crystal	functional	gate-source threshold voltage [V]	log10 of the gate leakage J$_{leak}$ [A/cm²]	sheet carrier concentration in the channel [10¹²/cm²]	effective work function (EWF) [eV]
WC/HfO$_2$ (2.4 nm)/SiO$_2$ (0.7 nm) with 1 Sc in the cap plane and 2 N in the oxygen plane	VASP (PBE)	0.213	-6.20	6.70	4.43